Task: estimate the DFT (r2SCAN) result for an ideal bcc Mo crystal (T = 0 K, uniaxial strain along the (332) normal, lateral lattice fixed and shear held at zero, smallest cell, slip excluded).
Answer: σ̄_lat at peak normal stress, tension positive 30.1 GPa

Q: What does DD-RSH-CAM give for a potassium-on-zirconium substitution in ordered Hf0.5Zr0.5O2 [P-1] (ordered alloy)?
A: The nearest-neighbour K–O distance, charge state -2 is 2.33 Å, the K dopant offset from the lattice site at q = -2 is 0.20 Å, the nearest-neighbour K–O distance, charge state -3 is 2.32 Å and the K dopant offset from the lattice site at q = -3 is 0.12 Å.

Task: estimate the rev-vdW-DF2 result for hydrogen loss from adsorbed HCOOH (HCOOH* → HCOO* + H*) on the Rh(111) slab carrying 1.9 preadsorbed C5H4Me groups per nm² (in-plane cell area 1.57 nm²).
Answer: O–H distance in the transition state, breaking bond 1.38 Å, TS imaginary mode frequency with a frozen slab (absolute value) 928 cm^-1, net atomic Bader charges summed over the adsorbate in the transition state -0.38 e and ZPE(TS) − ZPE(reactant state) -0.17 eV

Q: What does r2SCAN on HSE06 geometries give for Li on Ga's site next to Sc on Ga's site in wurtzite GaN [P63mc] (charge 0, spin 1, about Cs symmetry, nucleus: N with 3 Ga at 1.94 to 1.96 Å and 1 Li at 2.22 Å, with the most spin, mean of 2 alike)?
A: The CQ(¹⁴N) is 3.22 MHz and the atomic spin population (Voronoi partitioning) is 0.652 electrons.

Q: What does rev-vdW-DF2 give for an ordered monolayer of the amine C18H39N (R-NH2 → RNH2*, R = octadecyl) on adsorbate-free Cu(110) surface (grafting density 3.72 molecules/nm², 1 per simulation cell) (remark: this kind of calculation missed its lab check)?
A: The monolayer thickness (top atom of the uncoated surface to top atom of the molecules, excluding H) is 17.1 Å.

Task: estimate the r2SCAN+rVV10 result for the band of the symmetric Mo-O stretch of O bonded to Hf and Mo (one mode per cell) at the reacting site before the step O-MoO2Cl* + H2O → O-MoO2(OH)* + HCl (earlier: MoO2Cl2 binds at O-H and loses Cl as HCl) on hydroxylated m-HfO2(-111) with 2.3 terminal and 2.3 bridging OH groups per nm² (in-plane cell area of 1.3 nm²) (remark: such values missed their lab check in r2SCAN+rVV10).
Answer: harmonic normal-mode frequency 877 cm^-1

Task: estimate the r2SCAN+rVV10 on r2SCAN geometries result for interstitial Ti in amorphous Si4O5N2 (net charge +1, mean of the cells) (remark: not checked against measurements; a learned potential made the glass; an electronic state is unsure; a saddle is unconfirmed).
Answer: migration barrier over 10 Å from the lowest-energy site 2.60 eV

Task: estimate the PBEsol ΔSCF on r2SCAN+rVV10 geometries result for an O atom (bonded to C, and to Zr of the surface) of intact adsorbed CoCp(CO)2 on hydroxylated m-ZrO2(-111) slab with 4.5 bridge-bonded OH per nm² of surface (adsorbed at a surface density of 0.75 × 10¹⁴ per cm²) (remark: not checked against measurements; less sure, as electrons probably drifted into a level that the hole pulls down).
Answer: core-level O 1s binding-energy shift (relative to O bonded to C in gaseous CoCp(CO)2) -0.42 eV